Computed values

Q: What does r2SCAN+U give for Tl2MoF6 [P-3m1]?
A: The Curie-Weiss temperature θCW is -0.82 K.

Q: What does r2SCAN+U give for Ba3NiO9Ta2 [P-3m1]?
A: The Curie-Weiss temperature θCW is -5.3 K.

Task: estimate the r2SCAN+U+rVV10 result for Mn4(C2O4)(PO4)2·2H2O [P21/c].
Answer: Curie-Weiss temperature θCW -27 K

Q: What does r2SCAN+U give for Rb2FeCl2F2 [C2/m]?
A: The Curie-Weiss temperature θCW is 14 K.

Task: estimate the r2SCAN+U result for B7Cu3IO13 boracite.
Answer: Curie-Weiss temperature θCW -19 K

Task: estimate the r2SCAN+U+rVV10 result for Cl6CoKMn [P1].
Answer: Curie-Weiss temperature θCW 12 K

Q: What does DFT-r2SCAN give for Sc6IrO12 [R-3]?
A: The Curie-Weiss temperature θCW is -27 K.

Q: What does r2SCAN+U give for FMgMn5O9 [P1]?
A: The Curie-Weiss temperature θCW is 91 K.

Task: estimate the DFT-r2SCAN result for CoTiZr [Imma].
Answer: Curie-Weiss temperature θCW -23 K

Task: estimate the r2SCAN+U+rVV10 result for GeI4Mn [C2/m].
Answer: Curie-Weiss temperature θCW -3.5 K

Task: estimate the r2SCAN+U result for O6Ta2Ti [P42/mnm].
Answer: Curie-Weiss temperature θCW -30 K

Q: What does DFT-r2SCAN give for BaCr10O15 [Cmce]?
A: The Curie-Weiss temperature θCW is -206 K.